According to rev-vdW-DF2, acac loss from adsorbed Ru(acac)2(CO)2, giving Ru(acac)(CO)2* and acac*, over Ru(10-15) at a precoverage of 8.9 H atoms per nm² (1.69 nm² cell, acac: acetylacetonate) (remark: the barrier may be too high, as the path starts above the reactants' lowest state; DFT didn't follow the whole path) has a length of the breaking Ru-O bond in the transition state of 2.43 Å, an imaginary frequency of the transition state (magnitude, rigid slab) of 79 cm⁻¹, a net adsorbate charge at the transition state from Bader analysis of -1.16 e and a ZPVE correction to the forward barrier height of -0.09 eV.